Simulation summary

Q: What does r2SCAN give for a free-standing 2D crystal of gallium(II) telluride (+2.4% in-plane biaxial strain)?
A: The strain energy per atom is 9.819 meV per atom and the average in-plane stress (tensile positive) is 1.764 N/m.